Compound; Space group; Theory; Remark; Polycrystalline longitudinal sound velocity [km/s]; Transverse elastic wave velocity in the polycrystal [km/s]; ΘD (elastic) [K]
Al3Ga2NP4; P1; MACE-MPA-0+D3(BJ) (machine-learned potential); -; 7.103; 3.747; 477.8
Sc5SiSe2S2; C2/m; DFT-PBEsol; -; 6.330; 3.661; 456.2
ScHfCo2; P4/mmm; DFT-PBEsol; -; 4.956; 2.698; 363.2
La3Rh2In2Ga intermetallic; Amm2; DFT-HSE06; -; 3.462; 1.741; 198.8
Si5GeC4; Imm2; PET-OMat-S (machine-learned potential); -; 9.661; 5.985; 856.3
MnPt4Zn3 intermetallic; Pmmm; DFT-r2SCAN; -; 4.413; 2.228; 306.0
FeCoPt2 intermetallic; I4/mmm; DFT-PBEsol; -; 5.025; 2.732; 383.8
ordered HfTa0.5Nb1.5WSi2; Pm; DFT-PBEsol; -; 5.619; 3.116; 410.3
Ba2MgSeO6; Fm-3m; SevenNet-l3i5 (machine-learned potential); -; 5.979; 3.436; 480.9
In2AlGa3As4Sb2; P1; DFT-PBEsol; doubtful: it relaxed to a cell whose proportions differ from the given one's by over 8%; 4.348; 2.450; 272.9
Rh4Co intermetallic; C2/m; DFT-PBEsol; -; 6.415; 3.678; 517.3
Al3In2P3Sb2; Imm2; PET-OMat-S (machine-learned potential); -; 4.990; 2.819; 313.6
chromium manganese ruthenium antimonide CrMnRuSb; F-43m; PET-OMat-S (machine-learned potential); -; 4.752; 2.586; 349.8
Mg3ZrTa2Zn3Sn3; P-1; DFT-r2SCAN; -; 4.597; 2.604; 325.9
SrPtIn intermetallic; P2_13; PET-OMat-S (machine-learned potential); -; 2.919; 1.296; 140.8
InAlGa2P2Sb2; P1; DFT-r2SCAN; -; 4.960; 2.852; 320.0
Ti12Sn3Pb intermetallic; Imm2; DFT-PBEsol; -; 5.174; 2.503; 322.8
rock-salt CaSe; Fm-3m; DFT-r2SCAN; -; 5.160; 3.097; 343.3
indium palladium bismuth antimonide InPd4Bi2Sb; Imm2; DFT-PBEsol; -; 3.688; 1.570; 191.7
antiperovskite Na3TeH; -; PBEsol+D3(BJ); -; 4.194; 2.596; 316.9
Co5Ni2 intermetallic; C2/m; DFT-PBEsol; -; 6.524; 3.573; 543.4
NbIrPb; F-43m; DFT (LDA); -; 4.422; 2.120; 260.6
ordered NbW0.5Mo0.5; F-43m; SevenNet-0 (machine-learned potential); -; 5.076; 1.760; 231.6
TiTaMoCo; F-43m; SevenNet-0 (machine-learned potential); -; 5.062; 1.949; 266.2